| formula | symmetry | system | theory | remark | result |
|---|---|---|---|---|---|
| CaPdZn11 | P-1 | Cu substituting for Zn (next to 1 Ca, 1 Pd and 12 Zn), 1 in 22 | r2SCAN | - | density of states within about 0.4 eV of the Fermi level 0.318 states/eV per atom |
| In3Pd2Sc3 | P-62m, No. 189 | (10-10) surface plane, 12.8 Å thick | PBEsol | - | work function 3.67 eV |
| AgPtF6 | R-3, No. 148 | neutral platinum vacancy defect (Vac(Pt)), periodic cell with 32 atoms | r2SCAN | - | mean outward shift of the defect site's first shell of neighbours 0.313 Å; largest shift of a host atom 0.400 Å |
| GaNi3Mn | C2/c, No. 15 | (001) surface plane, 8.2 Å thick | r2SCAN | - | density of states within about 0.2 eV of the Fermi level 0.644 states/eV per atom; spin polarisation near the Fermi level -33.03 %; largest spin moment on one atom 4.031 μB |
| GaNb4Te6Se2 | Imm2, No. 44 | neutral niobium antisite on the tellurium site (Nb(Te)) (site 2 of 3), periodic cell with 26 atoms | HSE06 | - | density of states within about 0.4 eV of the Fermi level 0.280 states/eV per atom |
| ZrTaC2 | P4/nmm | (100) surface, 4.8 Å film | r2SCAN+SOC | - | work function 3.61 eV |
| ZnCuBa2 | Amm2, No. 38 | (110) surface plane, 9.8 Å thick | PBEsol | - | work function 2.49 eV |
| Sn2Sc5Sb | I4/mcm, No. 140 | neutral interstitial hydrogen (H(i)), pure-element reservoirs, 32-atom supercell | r2SCAN+SOC | doubtful: it includes the strain energy of another functional's geometry | formation energy -1.08 eV |
| Co2RuMo3Si3 | P3m1, No. 156 | - | r2SCAN | - | lattice constant a 3.944 Å; lattice constant c 9.900 Å |
| SnTe2 | P-3m1 | (0001) surface, 22.8 Å film | HISS | - | work function 5.27 eV |
| PtV11 | Immm, No. 71 | (001) surface plane, 12.4 Å thick | PBEsol | - | density of states within about 0.2 eV of the Fermi level 1.181 states/eV per atom |
| TiVPt3Si5 | P3m1 | Fe substituting for Pt (site 3 of 3), 1 in 9 | vdW-DF-C09 | doubtful: it includes the strain energy of another functional's geometry | substitution energy -0.47 eV |